First-principles data

[r²SCAN] non-crystalline InGaZnO₄ formed by cooling at 270 kelvin per picosecond, O atom (bonded to 1 In, 1 Ga and 1 Zn; 2.53 Å from the defect) at an O vacancy holding two H (charge 0; as two H on metals; the missing O was bonded to 1 In, 1 Ga and 2 Zn; nearest metals Ga at 1.8 Å, Zn at 2.0 Å, In at 2.2 Å, Zn at 2.3 Å and In at 3.6 Å) (remark: not checked against measurements; a learned potential made the glass; with the core hole its sign may differ): initial-state chemical shift of the O 1s binding energy from its mean in the defect-free film = -0.51 eV, initial-state ΔBE(O 1s) vs. the same atom without the defect = -0.07 eV